crystal & symmetry & case & functional & result \\
\hline
δ′-NbN & - & - & vdW-DF3-opt1 & density of states within about 0.4 eV of the Fermi energy 0.216 states/eV per atom \\
HfZrZn4 & F-43m & Al substituting for Zn, 1 in 16 & r2SCAN & density of states within about 0.4 eV of the Fermi energy 0.894 states/eV per atom \\
Al8 As1 Ga24 N27 P4 & P3m1 & - & r2SCAN & density of states within about 0.4 eV of the Fermi energy 0.036 states/eV per atom \\
Ag5 Zr1 & P4/mmm & substitutional magnesium on the silver site (site 3 of 3), substituted fraction x = 1/20 & HISS & density of states within about 0.4 eV of the Fermi energy 0.450 states/eV per atom \\
Cu2HgSnSe2Te2 & C2 & - & HISS & density of states within about 0.4 eV of the Fermi energy 0.013 states/eV per atom \\
K3ScTa2O9 & P-3m1 & neutral O vacancy (next to 1 Sc and 1 Ta), 30-atom cell & r2SCAN & density of states within about 0.4 eV of the Fermi energy 0.372 states/eV per atom \\
Au1 Pd14 Zr1 & P4/mmm & neutral oxygen interstitial, 32 atoms per supercell & r2SCAN & density of states within about 0.4 eV of the Fermi energy 1.078 states/eV per atom \\
ordered CaMg1.5Zn0.5 & P63/mmc & neutral magnesium antisite on the zinc site, 36 atoms per supercell & PBEsol & density of states within about 0.4 eV of the Fermi energy 0.601 states/eV per atom \\
Ba4 La1 O12 Ru3 & C2/m & - & PBEsol & density of states within about 0.4 eV of the Fermi energy 0.435 states/eV per atom; electron spin polarization in an energy window around EF -19.63 %; maximum spin magnetic moment on a single atom 0.990 Bohr magnetons \\
HfIn2 & P4/mmm & - & rMS-RPBEl & density of states within about 0.4 eV of the Fermi energy 0.686 states/eV per atom \\
Nb1 Pd1 Si1 & Pnma & substitutional lithium on the silicon site, doped with 25% lithium & HSE06 & density of states within about 0.4 eV of the Fermi energy 0.398 states/eV per atom \\
Ca3Ir2Si4 & C2/m & Na substituting for Ca (8-fold site), 1 in 9 & r2SCAN & density of states within about 0.4 eV of the Fermi energy 0.372 states/eV per atom \\
Ge4 Si9 Sn1 & R3m & neutral hydrogen interstitial, 42 atoms per supercell & LDA & density of states within about 0.4 eV of the Fermi energy 0.093 states/eV per atom \\
Ti2NiB2 & P4/mbm & Mn substituting for Ni, 1 in 8 & mBEEF & density of states within about 0.4 eV of the Fermi energy 0.568 states/eV per atom \\
La1 O4 Sc2 & Fd-3m & - & HSE12s & density of states within about 0.4 eV of the Fermi energy 0.325 states/eV per atom \\
In3 Sb1 Te2 & P-3m1 & - & HSE06 & density of states within about 0.4 eV of the Fermi energy 0.278 states/eV per atom \\
Ag3 Ba2 Pd1 Zn4 & C222 & - & r2SCAN+SOC & density of states within about 0.4 eV of the Fermi energy 0.437 states/eV per atom \\
Pt3 Se4 Te2 & R3 & substitutional bromine on the tellurium site (site 2 of 2), substituted fraction x = 1/8 & optB88-vdW & density of states within about 0.4 eV of the Fermi energy 0.363 states/eV per atom \\
L10 NbIr & - & substitutional tin on the iridium site, substituted fraction x = 1/16 & r2SCAN & density of states within about 0.4 eV of the Fermi energy 0.701 states/eV per atom \\
Ge8 Mo3 Ti1 & Pm & - & r2SCAN & density of states within about 0.4 eV of the Fermi energy 0.383 states/eV per atom; alloy formation enthalpy from the Pnma parent compounds TiGe2 and MoGe2 31.68 meV atom⁻¹ \\
Ga3 Hf3 Sb3 Zr7 & P-62m & neutral gallium antisite on the hafnium site, 32 atoms per supercell & r2SCAN & density of states within about 0.4 eV of the Fermi energy 0.596 states/eV per atom \\
Mg1 Ni1 P1 & P63/mmc & substitutional selenium on the phosphorus site, substituted fraction x = 1/8 & r2SCAN & density of states within about 0.4 eV of the Fermi energy 0.434 states/eV per atom \\
D019 WIr3 & P63/mmc & substitutional rhodium on the tungsten site, substituted fraction x = 1/6 & PBEsol & density of states within about 0.4 eV of the Fermi energy 0.709 states/eV per atom \\
Ca2 Cu3 Mg1 Sn4 & C222 & substitutional nickel on the copper site (8-fold site), substituted fraction x = 1/9 & HSE06 & density of states within about 0.4 eV of the Fermi energy 0.319 states/eV per atom \\
half-Heusler NiMnSb & - & neutral antimony self-interstitial, 24 atoms per supercell & LDA & density of states within about 0.4 eV of the Fermi energy 0.498 states/eV per atom; electron spin polarization in an energy window around EF 1.78 %; total spin moment per cell 29.31 Bohr magnetons; maximum spin magnetic moment on a single atom 3.752 Bohr magnetons \\
Nb2 Pd9 V1 & P4/mmm & substitutional tungsten on the niobium site, substituted fraction x = 1/4 & PBEsol & density of states within about 0.4 eV of the Fermi energy 0.976 states/eV per atom; electron spin polarization in an energy window around EF 48.23 %; total spin moment per cell 7.094 Bohr magnetons; maximum spin magnetic moment on a single atom 2.117 Bohr magnetons \\
Pt2 Si3 & P63/mmc & substitutional iron on the silicon site (6-fold site), doped with 4.17% iron & r2SCAN & density of states within about 0.4 eV of the Fermi energy 0.261 states/eV per atom; electron spin polarization in an energy window around EF 2.12 %; total spin moment per cell 3.348 Bohr magnetons; maximum spin magnetic moment on a single atom 3.339 Bohr magnetons \\
Hf3RhCo2Al3 & P31m & - & HSE06 & density of states within about 0.4 eV of the Fermi energy 0.470 states/eV per atom \\
Co1 Ge2 Nb1 & P4/nmm & neutral germanium self-interstitial, 32 atoms per supercell & r2SCAN & density of states within about 0.4 eV of the Fermi energy 0.560 states/eV per atom \\
Ge3 Nb3 Sc2 & Amm2 & substitutional antimony on the germanium site (site 2 of 4), substituted fraction x = 1/12 & rev-vdW-DF2 & density of states within about 0.4 eV of the Fermi energy 0.554 states/eV per atom \\
V2Pd2AgAu & C2 & - & WC & density of states within about 0.4 eV of the Fermi energy 0.834 states/eV per atom \\
Al1 Mg1 Sc1 Y1 & F-43m & neutral vacant magnesium site, 32 atoms per supercell & r2SCAN-L & density of states within about 0.4 eV of the Fermi energy 0.709 states/eV per atom \\